Calculated properties

compound  symmetry  functional  depth of the other spin channel's band edge below the valence band maximum [eV]  fully spin-polarised energy range at the bottom of the conduction band [eV]
Ca2VO4  Pbam  r2SCAN+U  1.15  0.67